Computed values

crystal; symmetry; case; theory; remark; result
2H-MoSeS; P6₃mc; -; r²SCAN; -; "powder SHG coefficient 21.5 pm/V; max. d_SHG (all polarizations parallel) 47.6 pm/V; Miller's ratio 0.014 pm/V"
TbNi(SO4)(OH)3; P212121; -; r²SCAN+U and HSE06; -; "elastic stiffness constant C11 126 GPa; elastic stiffness constant C12 39.3 GPa; elastic stiffness constant C13 20.4 GPa; elastic stiffness constant C22 139 GPa; elastic stiffness constant C23 22.6 GPa; elastic stiffness constant C33 62.0 GPa"
BiCd2SbO6; R3; at 300 K; r²SCAN; -; "median mean free path of heat-carrying phonons 37 nm; thermal-conductivity-weighted median phonon group velocity 2.3 km/s; median heat-carrier lifetime 11 ps"
orthorhombic MnInHfS₃; Cmcm; at a temperature of 300 K; r²SCAN; -; "median mean free path of heat-carrying phonons 2.8 nm; thermal-conductivity-weighted median phonon group velocity 1.6 km/s; median heat-carrier lifetime 1.9 ps"
B2 ScRh; Pm3̄m; -; r²SCAN; -; "temperature coefficient of resistance (TCR) at 300 K 0.37 % per K; 77 K resistivity 0.53 uOhm cm; 8 nm wire resistivity at 300 K along the best of three axes 24 uOhm cm; current-weighted MFP at 300 K 50 nm; Drude lifetime τD at T = 300 K 65 fs; κe (Wiedemann–Franz, 300 K) 200 W/mK"
monoclinic HgCdSe₂; Cm; -; r²SCAN+rVV10; -; electronic density of states N(EF) with SO coupling 0.008 per eV per atom
orthorhombic Bi(SeO₃)Cl; P2₁2₁2₁; -; r²SCAN; -; "effective e33 along the optimum direction 0.31 C m⁻²; maximum longitudinal piezoelectric strain constant 6.5 pC/N; max. piezo charge constant d (shear mode) 14.0 pC/N; magnitude of dh 0.0 pC/N; maximum longitudinal piezoelectric voltage coefficient 38.1 mV m/N; largest electromechanical coupling k_t² 1.0 %"
monoclinic SrMg₃SnN₄; Cm; -; r²SCAN; signs depend on the cell's orientation; "electronic term of the EO tensor element r31 2.04 pm/V; electronic term of the EO tensor element r53 2.07 pm/V; electronic term of the EO tensor element r11 0.57 pm/V; electronic term of the EO tensor element r62 -0.41 pm/V; electronic term of the EO tensor element r33 -0.08 pm/V; electronic term of the EO tensor element r21 -0.40 pm/V"